We ran DFT-PBEsol on SrPt4P6 (space group C2/c) and found that its volume is 17 Å³/atom. We ran vdW-DF2 on an Ir_Ru center in ruthenium zinc oxide (Ru₂ZnO₆) (space group P4₂/mnm) (1 of 8 replaced) (remark: doubtful: the average over energy may be far from the value at the Fermi level itself, and can even change the other way) and found that its density of states within about 0.4 eV of the Fermi level is 0.592 states/eV per atom. We ran DFT-PBEsol on a Re_Ta center (site 2 of 2) in tantalum nitride (Ta₃N₅) (space group Cmcm) (1 of 18 replaced) and found that its substitution energy is 4.3 eV. When a Va_Ge[0] center (site 3 of 3) in Si₅Ge₃Sn₂ (space group Imm2) (30-atom supercell, referenced to the pure elements) is calculated with DFT (LDA) (remark: doubtful: it includes the strain energy of another functional's geometry), the defect formation energy is 3.2 eV.